Calculated properties

Crystal	Space group	Case	Method	Remark	Result
Al5P4Sb	I-4, No. 82	-1.5% biaxial strain in the (001) plane	HSE	-	theoretical minimum direct band gap 2.207 eV
MnAu5	P-62m, No. 189	-	MACE-MPA-0 (machine-learned potential)	without LO-TO splitting	ω_max(Γ) 143 cm⁻¹